{"formula": "Al(CH3)2 on the Al-precovered (15.8 atoms nm⁻²), Al/Rh-terminated RhAl(110) surface", "case": "1.01 nm² cell", "xc": "rev-vdW-DF2", "shortest bond from adsorbate Al to surface Al [Å]": 2.64, "shortest bond from adsorbate C to surface Al [Å]": 2.25, "longest Al-C bond length within the adsorbate [Å]": 2.14, "longest C-H bond length within the adsorbate [Å]": 1.11}